Calculated properties

monoclinic HfO₂ (P2₁/c, #14), Ti at the Hf position adjacent to F at the O position, charge -1, spin 1, on the O site with 3 Hf at a mean 2.08 Å, about C1 symmetry, nucleus: Hf with 7 O at 2.07 to 2.27 Å, 3.31 Å from the atom with the most spin | HSE06 (remark: hardly checked against measurements for such a metal; the isotropic part lacks core polarization) | isotropic ¹⁷⁷Hf hyperfine coupling a 2.91 MHz | axial ¹⁷⁷Hf hyperfine coupling b (A∥ = a + 2b) -0.06 MHz